Computed values

IrNi (10-10) [#166], 3.8 Å film | HSE06 | computed E_gap: 0.00 eV
MnPt2Zn8 [#71] | r2SCAN+rVV10 (remark: not the ground state) | enthalpy of formation: -0.31 eV per atom
NbPd2 [#71], point defect Mn_Pd, 10% Mn | EV93 | DOS near EF (about ±0.4 eV): 0.689 states/eV per atom | spin polarisation near the Fermi level: -10.21 % | net μ_spin per cell: 3.474 Bohr magnetons | maximum local spin moment: 3.406 Bohr magnetons
CaPdGa2Ge [#107], neutral point defect B_i, 25-atom cell, from the pure elements | r²SCAN | formation enthalpy: 2.24 eV